First-principles data

When rhombohedral potassium hexachlorocadmate (K4CdCl6) [R-3c, no. 167] (+1.5% biaxial strain in the (0001) plane) is calculated with GW (G₀W₀@r2SCAN), the calculated band gap is 6.8 eV.
We ran HISS on cubic CaPd3B [Pm-3m, no. 221] and found that its calculated band gap is 0.0 eV.
We ran r²SCAN on rhombohedral MgCd3SeTe3 [R3m, no. 160] and found that its calculated band gap is 1.3 eV.
When monoclinic Ni6Ga2Al [C2/m, no. 12] is calculated with r²SCAN, the calculated band gap is 0.0 eV.
When tetragonal Y3Ru2Al [P4/mmm, no. 123] is calculated with HSE12s+SOC, the calculated band gap is 0.0 eV.
We ran HSE06 on triclinic Pt2NiPdTe8 [P-1, no. 2] and found that its calculated band gap is 0.0 eV.
When tetragonal LiAgCrO4 [I-4, no. 82] (+3.6% uniaxial strain along [001], other dimensions held) is calculated with GW (G₀W₀@HSE06), the calculated band gap is 4.8 eV.
When hexagonal Cs3Cl2Br [P-6m2, no. 187] is calculated with HSE06@PBE, the calculated band gap is 5.7 eV.
When monoclinic Cd3Hg2ZnTe6 [Cm, no. 8] (+1.5% biaxial strain in the (001) plane) is calculated with HSE06, the calculated band gap is 0.8 eV.
We ran PBEsol+DMFT on tetragonal ZrTa2Fe3 [P4/mmm, no. 123] (+2.4% biaxial strain in the (001) plane) and found that its calculated band gap is 0.0 eV.
We ran TM on cubic Sc3Sn [Pm-3m, no. 221] and found that its calculated band gap is 0.0 eV.
When monoclinic Y2CoIr2Rh [C2/m, no. 12] is calculated with PBEsol+DMFT, the calculated band gap is 0.0 eV.